Computed values

## In2BaAs2 in P6_3/mmc
HSE06+D3 results
computed direct band gap: 0.29 eV
ρ: 5.98 g/cm^3
energy above the lowest-energy combination of other phases: 10 meV atom⁻¹

## ZnCdAsP in P2_12_12_1, temperature: 600, bands: hse06, carriers: holes, doping: 19
strained cells' levels (r²SCAN, without spin-orbit coupling) results
hole deformation potential: 1.7 eV

## PrIr2Si2 in I4/mmm
r²SCAN, with independent particles results
thin-film extinction coefficient (k) at λ = 193 nm: 2.02
n (film, λ = 193 nm): 2.11
layer thickness d (OD = 3, λ = 193 nm): 52 nm

## LiSi3As3 in Pnma
r²SCAN+rVV10 results
compression modulus: 33 GPa

## molybdenum mononitride in P-6m2, spin-orbit: if heavy
phonons alone in r²SCAN, at 300 K results
resistivity due to phonon scattering at 300 K, calculated with the r2SCAN functional and any correction for spin-orbit interaction: 23.28 μΩ·cm
r2SCAN electron mean free path at 300 K, including any spin-orbit correction: 4.1 nm

## ThAgNTe in P4/nmm
r²SCANh results
heat of formation: -1.39 eV atom⁻¹

## Cu3Ge2Sb in P63/mmc, (10-10) surface
DFT-r2SCAN results
remark: perhaps lowered by a distortion
γ_surf: 0.67 J m⁻²

## CuAsSe2 in Pnma
r²SCAN+rVV10 results
volume per atom: 21.8 Å^3/atom

## W4Ta3GeSi13 in C2, (113) facet
r²SCAN+rVV10 results
γ_surf: 2.22 J m⁻²

## CrCoMgS4 in Imma, (001) facet
DFT-r2SCAN results
remark: may be polar
γ_surf: 0.81 J m⁻²

## RuCoP in P4/nmm
DFT-r2SCAN results
modulus of rigidity: 78 GPa
Young's modulus: 212 GPa

## Nb3TiTe3I5 in Cm, (11-2) facet
r²SCAN+rVV10 results
remark: may be polar
γ_surf: 0.44 J m⁻²

## Nb2O3F3 in I2_13
PBEsol, from the Fermi surface results
average Drude plasma frequency: 2.89 eV

## iron mononitride in F-43m
DFT-HSE06 results
frequency of the highest optical mode at Γ calculated with the HSE06 hybrid functional, neglecting LO–TO splitting: 525 1/cm
HSE06 differential Raman cross section per unit volume of the most intense peak above 50 cm⁻¹: 3692.4 10⁻⁹ per cm and steradian
HSE06 differential Raman cross section per unit volume summed over all non-LO lines above 50 cm⁻¹: 3692.4 10⁻⁹ per cm and steradian
fraction of the total integrated Raman intensity in the strongest peak (HSE06): 100 %
HSE06 Raman shift of the most intense line: 525 1/cm

## wurtzite-derived zinc titanium nitride
DFT-r2SCAN results
ρ: 4.90 g/cm^3
energy above the lowest-energy combination of other phases: -57 meV atom⁻¹
crystal binding energy relative to isolated atoms: 5.00 eV atom⁻¹

## Ru4Ag3Te8Cl3 in Pmn2_1, gap: own, wavelength: 365, period: 100, width: 30, height: 150
r²SCAN, with independent particles results
n (film, λ = 365 nm): 3.26
thin-film extinction coefficient (k) at λ = 365 nm: 2.35